Calculated properties

[r2SCAN molecular dynamics] aminated monoclinic HfO2(001), with 3.8 bridging NH2 and 3.8 bridging OH per nm², after adding 3.8 HF per nm², one impact of a neutral 25 eV Ar atom, straight down the normal, aimed 0.12 Å off the F atom sitting 0.3 Å above the top and 1.94 Å off the Hf atom sitting 0.8 Å below the top, slab at 0 K (remark: the total energy wasn't well conserved; one trajectory, not a mean): energy of the most energetic O recoil in the target = 10.22 eV, energy of the most energetic Hf recoil in the target = 0.76 eV, energy of the most energetic N recoil in the target = 0.38 eV, energy of the most energetic H recoil in the target = 0.14 eV, energy of the most energetic F recoil in the target = 12.23 eV
[r2SCAN molecular dynamics] TiN(111), with a full layer of O in the places of the next N, one impact of a neutral 25 eV Ar atom, θ_i = 0°, b = 0.46 Å from O at +0.9 Å and 1.34 Å from Ti at 0 Å relative to the top, T_slab = 0 K (remark: one trajectory, not a mean): energy of the most energetic O recoil in the target = 9.35 eV